Calculated properties

With HSE06 with spin–orbit coupling, we obtain for Hg0.0625Zn0.9375S0.8125Te0.1875/GaAs0.5625P0.4375 on Ge(110) (remark: this method failed a lab check: barrier for electrons) a conduction band discontinuity ΔE_c (positive if higher in GaAs0.5625P0.4375) of 0.208 eV.
Calculations on the BaSnO3–La0.5Bi0.5ScO3 heterointerface, (001) orientation, at the in-plane lattice constant of BaSnO3 with a dielectric-dependent hybrid with spin–orbit coupling (remark: this method failed a lab check: barrier for electrons) yield a conduction band discontinuity ΔE_c (positive if higher in La0.5Bi0.5ScO3) of 2.246 eV.
With r²SCAN+rVV10 with HSE06 band edges, we obtain for a β-Mo2N(101)/trigonal La2O3(0001) Schottky contact (remark: this method failed a lab check: a barrier's change between two metals on one substrate) a barrier height Φ_Bn of 1.89 eV and a barrier height Φ_Bp of 3.38 eV.
With r²SCAN+rVV10, we obtain for the Zn(0001)/polar orthorhombic hafnia-structured HfO2(210) interface (remark: this method failed a lab check: a work of adhesion's change between two substrates) an ideal work of separation of 0.78 J/m², a W_ad (capped at 2γ_metal) of 0.78 J/m² and a contact angle θ of 69 deg.
Calculations on the cubic SrMg(100)/tetragonal Cu2ZnSnSe4(100) interface with r²SCAN+rVV10 (remark: this method failed a lab check: work of separation) yield an ideal work of separation of 2.99 J/m².
With HSE06 with spin–orbit coupling, we obtain for the In0.5Ga0.5As0.75Sb0.25–AlGaSb (37.5% Al) heterointerface, (001) orientation, at the in-plane lattice constant of GaSb a conduction band discontinuity ΔE_c (positive if higher in Al0.375Ga0.625Sb) of 1.027 eV, a valence band discontinuity ΔE_v (positive if higher in In0.5Ga0.5As0.75Sb0.25) of -0.134 eV, a calculated band gap E_g of In0.5Ga0.5As0.75Sb0.25 of 0.165 eV and a calculated band gap E_g of Al0.375Ga0.625Sb of 1.058 eV.
Calculations on Fm-3m NbN(100) on P63/mmc MoS2(0001) with r²SCAN+rVV10 (remark: this method failed a lab check: work of separation) yield an ideal work of separation of 0.84 J/m².
Calculations on YRh deposited on GaN(000-1) with DFT-r2SCAN yield an interface energy per unit area of 0.90 J/m².
With r²SCAN with HSE06 band edges, we obtain for TiPt3 deposited on AlN(10-10) (remark: this method failed its lab check) a barrier height Φ_Bn of 2.99 eV and a barrier height Φ_Bp of 2.62 eV.
Calculations on F-43m ZnTe(110) on P-4m2 AlInAs2(100) [zincblende (110)], fit 3 with r²SCAN+rVV10 yield a work of separation W_sep of 0.54 J/m², a d_min across the interface of 2.41 Å and an interfacial dipole of -0.17 eV.
Calculations on Sr0.5Pb0.5Sn0.5Ti0.5O3/KTaO3 on KTaO3(001) with a dielectric-dependent hybrid with spin–orbit coupling (remark: this method failed a lab check: barrier for electrons) yield a conduction band discontinuity ΔE_c (positive if higher in KTaO3) of -0.887 eV.
With r²SCAN with HSE06 band edges, we obtain for V3Pd deposited on diamond(111) (remark: this method failed its lab check) a barrier height Φ_Bn of 3.89 eV and a barrier height Φ_Bp of 1.41 eV.